{"formula": "Ca2InN", "sg": "Cmcm", "xc": "DFT-r2SCAN", "density [g/cm³]": 3.95, "energy above competing phases [meV/atom]": -14, "cohesive energy [eV/atom]": 3.68, "states at Fermi level [per eV per atom]": 0.28, "experiment": "Ca2InN (orthorhombic): density = 3.915 g/cm³ (single crystal, 160 K, X-ray density from lattice parameters)"}
{"formula": "YCoGa", "sg": "Pnma", "case": "no spin", "xc": "DFT-r2SCAN", "density [g/cm³]": 6.93, "cohesive energy [eV/atom]": 4.27, "states at Fermi level [per eV per atom]": 0.813}
{"formula": "Ca2GeO4", "sg": "P-3m1", "xc": "DFT-r2SCAN", "density [g/cm³]": 3.52, "energy above competing phases [meV/atom]": 80, "cohesive energy [eV/atom]": 5.50, "experiment": "Ca2GeO4 (α): density = 3.62 g/cm³"}
{"formula": "KIrF6", "sg": "R-3", "xc": "DFT-r2SCAN", "density [g/cm³]": 4.91, "energy above competing phases [meV/atom]": -60, "cohesive energy [eV/atom]": 3.80}
{"formula": "Mn3(PO4)2 (manganese(II) phosphate)", "sg": "P21/c, no. 14", "xc": "r2SCAN+U", "density [g/cm³]": 3.75, "energy above competing phases [meV/atom]": -24, "experiment": "Mn3(PO4)2 (phase not stated): density = 3.798 g/cm³ (X-ray cell)"}
{"formula": "Ba2O5Se", "sg": "C2/m, no. 12", "xc": "DFT-r2SCAN", "density [g/cm³]": 4.82, "energy above competing phases [meV/atom]": 6, "cohesive energy [eV/atom]": 4.69}
{"formula": "Pr3Rh2Sn2", "sg": "Pbcm", "xc": "DFT-r2SCAN", "density [g/cm³]": 8.17, "energy above competing phases [meV/atom]": -5, "states at Fermi level [per eV per atom]": 0.67}
{"formula": "ZnZr6O", "sg": "P-1, no. 2", "xc": "DFT-r2SCAN", "density [g/cm³]": 6.67, "energy above competing phases [meV/atom]": 80, "cohesive energy [eV/atom]": 5.57, "states at Fermi level [per eV per atom]": 0.61}
{"formula": "B8 barium oxide", "xc": "r2SCAN+rVV10", "density [g/cm³]": 6.30, "energy above competing phases [meV/atom]": 9, "cohesive energy [eV/atom]": 5.36, "experiment": "BaO (Fm-3m): cohesive energy = 241 kcal/mol (298 K); BaO (halite, Fm-3m): density = 6.09 g/cm³ (calculated from molar volume)"}
{"formula": "NbAuAl2", "sg": "P4/mmm", "xc": "DFT-r2SCAN", "density [g/cm³]": 8.74, "energy above competing phases [meV/atom]": 176, "cohesive energy [eV/atom]": 4.58, "states at Fermi level [per eV per atom]": 0.34}
{"formula": "CrB-type zirconium monosilicide", "xc": "DFT-r2SCAN", "density [g/cm³]": 5.62, "energy above competing phases [meV/atom]": -103, "cohesive energy [eV/atom]": 6.16, "states at Fermi level [per eV per atom]": 0.24, "experiment": "ZrSi (phase not stated): density = 5.56 g/cm³ (X-ray)"}
{"formula": "Mn3Al", "sg": "I4/mmm", "xc": "DFT-r2SCAN", "density [g/cm³]": 5.94, "energy above competing phases [meV/atom]": -24, "cohesive energy [eV/atom]": 3.51, "states at Fermi level [per eV per atom]": 0.54}
{"formula": "La3Al2O7", "sg": "I4/mmm", "xc": "DFT-r2SCAN", "density [g/cm³]": 6.73, "energy above competing phases [meV/atom]": 63, "cohesive energy [eV/atom]": 6.72, "states at Fermi level [per eV per atom]": 0.19}
{"formula": "IrSc2O6", "sg": "P42/mnm, no. 136", "xc": "DFT-r2SCAN", "density [g/cm³]": 5.98, "energy above competing phases [meV/atom]": 47, "cohesive energy [eV/atom]": 6.00}
{"formula": "Cu4ZnAl", "sg": "C2/m", "xc": "DFT-r2SCAN", "density [g/cm³]": 7.85, "energy above competing phases [meV/atom]": 25, "cohesive energy [eV/atom]": 3.59, "states at Fermi level [per eV per atom]": 0.26}
{"formula": "Ni3Ti5", "sg": "P4/mmm, no. 123", "xc": "r2SCAN+rVV10", "density [g/cm³]": 6.11, "energy above competing phases [meV/atom]": 24, "cohesive energy [eV/atom]": 5.20, "states at Fermi level [per eV per atom]": 0.80}
{"formula": "C14 zirconium dialuminide", "sg": "P63/mmc, no. 194", "xc": "DFT-r2SCAN", "density [g/cm³]": 4.57, "energy above competing phases [meV/atom]": -55, "cohesive energy [eV/atom]": 4.90, "states at Fermi level [per eV per atom]": 0.30, "experiment": "density = 4.561 g/cm³ (X-ray density)"}
{"formula": "Al3Fe4Si", "sg": "P4/mmm, no. 123", "xc": "DFT-r2SCAN", "density [g/cm³]": 5.82, "energy above competing phases [meV/atom]": 30, "cohesive energy [eV/atom]": 4.49, "states at Fermi level [per eV per atom]": 0.38}
{"formula": "ordered AuI1.5Br0.5", "sg": "P-1, no. 2", "xc": "r2SCAN+rVV10", "density [g/cm³]": 6.76, "energy above competing phases [meV/atom]": 32, "cohesive energy [eV/atom]": 2.29}
{"formula": "NH4Fe3(SO4)2(OH)6", "sg": "C2", "xc": "r2SCAN+U+rVV10", "density [g/cm³]": 2.99, "energy above competing phases [meV/atom]": 2, "experiment": "NH4Fe3(SO4)2(OH)6 (ammoniojarosite, R-3m): density = 3.028 g/cm³ (printed as relative density)"}
{"formula": "LiAlSe2 (lithium aluminum selenide)", "sg": "Pna21, no. 33", "xc": "DFT-r2SCAN", "density [g/cm³]": 3.42, "energy above competing phases [meV/atom]": -101, "cohesive energy [eV/atom]": 3.82}
{"formula": "Ta2CeBa2N6", "sg": "I4/mmm, no. 139", "xc": "DFT-r2SCAN", "density [g/cm³]": 8.17, "energy above competing phases [meV/atom]": -58, "cohesive energy [eV/atom]": 6.28}
{"formula": "BiAl2As", "sg": "I-42d, no. 122", "xc": "r2SCAN+rVV10", "density [g/cm³]": 5.23, "energy above competing phases [meV/atom]": 44, "cohesive energy [eV/atom]": 3.53}